pristine cubic TaN(100), distorted, reaction [C5H4N]* + HfCl4 → Cl* + [C5H4N]HfCl3* at a full inhibitor layer of pyridine (bound by pyridine → C5H4N* + ½ H2; 5.2 per nm²), simulation cell cross-section 1.54 nm² / r²SCAN+rVV10 (remark: not checked against measurements; from a constrained structure, not a true saddle; the ideal slab's distortion is peculiar to this cell; the reference layer relaxed to a lower form) / transition-state energy (relative to the separated reactants): 3.53 eV
bare W(110), reaction HfCp(OMe)3 → C8H13HfO3* + H* (by C-H scission; HfCp(OMe)3 = (cyclopentadienyl)trimethoxohafnium) at a full inhibitor layer of aniline (bound by aniline → C6H6N* + ½ H2; 2.7 per nm²), 1.48 nm² cell / rev-vdW-DF2//r²SCAN+rVV10 (remark: not checked against measurements) / transition-state energy (relative to the separated reactants): 0.49 eV / activation barrier (from the adsorbed state): 1.24 eV / shift of the transition-state energy by the inhibitor (inhibited less uninhibited surface, each at its best site): 3.16 eV / reaction energy (from the separated reactants to the adsorbed products): -0.80 eV
amorphous Ta2O5 with 4.7 OH per nm², carrying the product of Ru(PhEt)(Et-chd) → RuC8H12* + C8H10* (and then C8H10 leaves to the gas), reaction Ru(Et-chd)* + H2 → RuH(Et-chd·H)*, simulation cell cross-section 1.27 nm² / HSE06-D3(BJ)//r²SCAN+rVV10 (remark: not checked against measurements; a barrierless path may exist; a lower path may exist; one patch of a glass that a learned potential made; the precursor's own reaction is doubtful; the slab has a lower form) / transition-state energy (relative to the separated reactants): 0.51 eV / largest barrier from a minimum on the path itself: 1.07 eV
bare Cu(111), reaction [C6H6N]* + TiBr4 → Br* + [C6H6N]TiBr3 at a full inhibitor layer of aniline (bound by aniline → C6H6N* + ½ H2; 5.4 per nm²), less one molecule per cell,, 1.48 nm² cell / r²SCAN+rVV10 (remark: not checked against measurements; a lower path may exist; from a constrained structure, not a true saddle; the top may be a constrained point on the way into the layer) / transition-state energy (relative to the separated reactants): 0.86 eV / activation barrier (from the adsorbed state): 1.29 eV
clean Ru(0001), reaction [C3H4F3S]* + HfCl4 → Cl* + [C3H4F3S]HfCl3 at a full inhibitor layer of CF3C2H4SH (bound by CF3C2H4SH → C3H4SF3* + ½ H2; 5.7 per nm²), less one molecule per cell,, simulation cell cross-section 1.57 nm² / r²SCAN+rVV10 (remark: not checked against measurements; from a constrained structure, not a true saddle; the products lie above the transition state; the reference layer relaxed to a lower form; the top may be a constrained point on the way into the layer) / transition-state energy (relative to the separated reactants): 0.10 eV
clean Co(0001), reaction Ru(EtCp)2 → C14H17Ru* + H* (by C-H scission; Ru(EtCp)2 = bis(ethylcyclopentadienyl)ruthenium) at a full inhibitor layer of trimethoxy(propyl)silane (bound by Si(nPr)(OMe)3 → SiC6H15O3* + ½ H2; 1.4 per nm²), simulation cell cross-section 1.47 nm² / rev-vdW-DF2//r²SCAN+rVV10 (remark: not checked against measurements; an unconfirmed saddle; the inhibitors move aside, over an unknown barrier) / transition-state energy (relative to the separated reactants): 0.22 eV / activation barrier (from the adsorbed state): 1.00 eV / shift of the transition-state energy by the inhibitor (inhibited less uninhibited surface, each at its best site): 0.61 eV
amorphous SiO$_2$ surface bearing 4.1 OH groups per nm², reaction O-H* + MoO2Cl2 → O-MoO2Cl* + HCl at a full inhibitor layer of phenylphosphonic acid (bound by PhPO3H2 + OH* → PC6H6O3* + H2O; 3.4 per nm²), less one molecule per cell,, simulation cell cross-section 1.45 nm² / r²SCAN+rVV10 (remark: not checked against measurements; one patch of a glass that a learned potential made; the slab has a lower form) / transition-state energy (relative to the separated reactants): -0.01 eV / activation barrier (from the adsorbed state): 1.36 eV / reaction energy (from the separated reactants to the adsorbed products): -0.03 eV / reaction energy (from the separated reactants to the separated products): 0.00 eV
clean TiN(100) surface, reaction [C7H8N]* + Ru(EtCp)2 → EtCp* + [C7H8N]Ru(EtCp) (Ru(EtCp)2 = bis(ethylcyclopentadienyl)ruthenium) at a full inhibitor layer of p-toluidine (bound by toluidine → C7H8N* + ½ H2; 5.6 per nm²), simulation cell cross-section 1.78 nm² / r²SCAN+rVV10 (remark: not checked against measurements; a surface atom is drawn up, over an unknown barrier; an inhibitor lifts off the surface, over an unknown barrier; from a constrained structure, not a true saddle; its electronic state is in doubt) / transition-state energy (relative to the separated reactants): 8.13 eV / activation barrier (from the adsorbed state): 8.71 eV
amorphous HfO$_2$ surface bearing 6.7 OH groups per nm², reaction [C6H6N]* + HfCpCl3 → Cl* + [C6H6N]Hf(C5H5)Cl2 (HfCpCl3 = trichloro(cyclopentadienyl)hafnium) at a full inhibitor layer of aniline (bound by aniline + OH* → C6H6N* + H2O; 4.2 per nm²), less one molecule per cell,, simulation cell cross-section 1.19 nm² / ωB97M-V//r²SCAN+rVV10 (remark: not checked against measurements; from a constrained structure, not a true saddle; one patch of a glass that a learned potential made) / transition-state energy (relative to the separated reactants): -0.13 eV / activation barrier (from the adsorbed state): 0.82 eV
clean Mo(110), reaction MoO2Cl2 → MoOCl2* + O* at a full inhibitor layer of butanethiol (bound by BuSH → C4H9S* + ½ H2; 5.9 per nm²), less one molecule per cell,, simulation cell cross-section 1.54 nm² / optB88-vdW//r²SCAN+rVV10 (remark: not checked against measurements; from a constrained structure, not a true saddle; its electronic state is in doubt; the top may be a constrained point on the way into the layer) / transition-state energy (relative to the separated reactants): -0.81 eV / shift of the transition-state energy by the inhibitor (inhibited less uninhibited surface, each at its best site): 3.82 eV
(0001) surface of wurtzite CoO bearing 5.7 bridging OH groups per square nanometre, representing cobalt native oxide, reaction Ru(tmm)(CO)3 → C7H5O3Ru* + H* (by C-H scission, and then H2O leaves to the gas; Ru(tmm)(CO)3 = tricarbonyl(trimethylenemethane)ruthenium) at a full inhibitor layer of (dimethylamino)trimethylsilane (bound by SiMe3(NMe2) + H* → SiC3H9* + C2H7N; 2.8 per nm²), less one molecule per cell,, simulation cell cross-section 1.40 nm² / r²SCAN+rVV10 (remark: not checked against measurements) / transition-state energy (relative to the separated reactants): 0.43 eV / activation barrier (from the adsorbed state): 1.26 eV / shift of the transition-state energy by the inhibitor (inhibited less uninhibited surface, each at its best site): 0.20 eV / reaction energy (from the separated reactants to the adsorbed products): -0.05 eV / reaction energy (from the separated reactants to the separated products): 0.89 eV
Si$_{0.5}$Ge$_{0.5}$(100) with OH on each dimer's Si and H on its Ge, on alternate sides of the row, reaction O-H* + RuO4 → O-RuO3(OH)*, simulation cell cross-section 1.22 nm² / optB88-vdW//r²SCAN+rVV10 (remark: r2SCAN+rVV10 missed its lab check on barriers; a lower path may exist; one random arrangement of the alloy) / transition-state energy (relative to the separated reactants): -0.44 eV
hydroxylated wurtzite ZnO(0001) (5.6 bridging OH/nm²), reaction O-[C3H9Si]* + Ru(EtCp)2 → O-Ru(EtCp)* + [C3H9Si]EtCp (Ru(EtCp)2 = bis(ethylcyclopentadienyl)ruthenium) at a full inhibitor layer of (dimethylamino)trimethylsilane (bound by SiMe3(NMe2) + H* → SiC3H9* + C2H7N; 2.8 per nm²), less one molecule per cell,, simulation cell cross-section 1.44 nm² / HSE06-D3(BJ)//r²SCAN+rVV10 (remark: not checked against measurements; from a constrained structure, not a true saddle; the polar slab has an unscreened field) / transition-state energy (relative to the separated reactants): 4.34 eV / activation barrier (from the adsorbed state): 5.42 eV
clean Rh(111), reaction [C6H5N]H* + Ru(EtCp)2 → [C6H5N]Ru(EtCp)* + EtCpH (Ru(EtCp)2 = bis(ethylcyclopentadienyl)ruthenium) at a full inhibitor layer of aniline (bound by aniline → C6H6N* + ½ H2; 3.0 per nm²), simulation cell cross-section 0.99 nm² / optB88-vdW//r²SCAN+rVV10 (remark: not checked against measurements; its electronic state is in doubt; r2SCAN+rVV10's magnetism here may be an artefact) / transition-state energy (relative to the separated reactants): 1.04 eV / reaction energy (from the separated reactants to the adsorbed products): 0.87 eV / reaction energy (from the separated reactants to the separated products): 1.61 eV
model native oxide of Mo: a-MoO$_3$, 4.1 OH nm⁻², reaction O-H* + RuCp2 → O-Ru(C5H5)* + CpH (RuCp2 = bis(cyclopentadienyl)ruthenium), simulation cell cross-section 1.46 nm² / optB88-vdW//r²SCAN+rVV10 (remark: r2SCAN+rVV10 missed its lab check on barriers; from a constrained structure, not a true saddle; its electronic state is in doubt; one patch of a glass that a learned potential made) / transition-state energy (relative to the separated reactants): 0.74 eV
amorphous Si3N4 with 4.3 NH2 and 4.3 NH per nm², reaction N-H* + Ru(tmm)(CO)3 → N-Ru(CO)3(tmm·H)* (Ru(tmm)(CO)3 = tricarbonyl(trimethylenemethane)ruthenium) at a full inhibitor layer of pinacolborane (bound by HBpin + H* → BC6H12O2* + H2; 1.7 per nm²), 1.16 nm² cell / r²SCAN+rVV10 (remark: not checked against measurements; its edge-sharing tetrahedra may be unusually reactive; one patch of a glass that a learned potential made; the slab has a lower form) / transition-state energy (relative to the separated reactants): 0.73 eV / activation barrier (from the adsorbed state): 1.29 eV / shift of the transition-state energy by the inhibitor (inhibited less uninhibited surface, each at its best site): 0.36 eV / reaction energy (from the separated reactants to the adsorbed products): 0.26 eV
GaN(0001) with 0.75 ML OH + 0.25 ML H$_2$O on the surface Ga atoms, reaction O-H* + MoO2Cl2 → O-MoO2Cl* + HCl, simulation cell cross-section 1.05 nm² / rev-vdW-DF2//r²SCAN+rVV10 (remark: r2SCAN+rVV10 missed its lab check on barriers; a lower path may exist; other bonds change too; the polar slab has an unscreened field; the slab has a lower form) / transition-state energy (relative to the separated reactants): -0.12 eV
H-passivated Ge(100)-2×1 with each dimer atom bonded to one H, reaction MoOCl4 → MoOCl3* + Cl*, simulation cell cross-section 1.28 nm² / r²SCAN+rVV10 (remark: this method missed its lab check on barriers; the saddle may be that of another motion) / transition-state energy (relative to the separated reactants): -0.08 eV
(110)-oriented silicon terminated with one hydrogen per topmost surface atom, reaction Si-H* + Hf(NEtMe)4 → Si-Hf(NEtMe)3* + HNEtMe (Hf(NEtMe)4 = tetrakis(ethylmethylamido)hafnium), simulation cell cross-section 1.25 nm² / ωB97M-V//r²SCAN+rVV10 (remark: r2SCAN+rVV10 missed its lab check on barriers; a higher saddle may lie on the way) / transition-state energy (relative to the separated reactants): 0.09 eV